Computed values

Crystal & Space group & Case & Functional & Remark & Result \\
\hline
BaSrCu₄O₆ & #12 & - & DFT (PBEsol) & - & volume per atom 14 A^3/atom \\
CsPbSb & #156 & - & hybrid DFT (HSE06) & - & volume per atom 43 A^3/atom \\
MgZn₃Se₃Te & #38 & -1.5% biaxial strain in the (001) plane & DFT (PBEsol) & doubtful & static relative permittivity 10 \\
mercury(II) molybdate (HgMoO₄) & #15 & -2.4% biaxial strain in the (100) plane & DFT (r2SCAN) & - & static relative permittivity 12 \\
Ba₆Co₂NiGe₃ & #8 & - & PET-OMat-S (machine-learned potential) & - & maximum zone-centre vibrational frequency of the computational cell 192.0 cm-1; alloy formation enthalpy from the R3m parent compounds Ba₂NiGe and Ba₂CoGe 0.182 meV/atom \\
cadmium orthogermanate (Cd₂GeO₄) & #121 & - & AM05 & - & C13 54.72 GPa; C33 50.89 GPa; C44 18.50 GPa; ν_H 0.388; longitudinal sound speed in the polycrystalline material 3.841 km s⁻¹; polycrystalline transverse sound velocity 1.641 km s⁻¹ \\
InMoO₄F & #12 & +3% uniaxial strain along [001] & DFT (r2SCAN) & - & calculated energy band gap 4.4 eV \\
KBrCl2 & R-3m & - & DFT (PBEsol) & - & compression modulus 13 GPa \\
Sn₂STe & #31 & - & r²SCAN+rVV10 & - & ΔE_f -0.4 eV/atom \\
Hf₄AlN₂Te & #187 & - & LAK & - & near-Fermi-level density of states (DOS, window half-width ≈ 0.2 eV) 0.393 states/eV per atom \\
zinc-blende magnesium sulfide & - & - & DFT (r2SCAN) & - & directionally averaged lattice thermal conductivity κ_L at 300 K 44.13 W/mK; mean phonon thermal conductivity κ_ph at 300 K, excluding phonon-isotope scattering 46.85 W/mK \\
sodium tellurate (Na₂TeO₄) & #139 & - & DFT (r2SCAN) & without LO-TO splitting & highest optical phonon frequency at Γ 767 cm-1 \\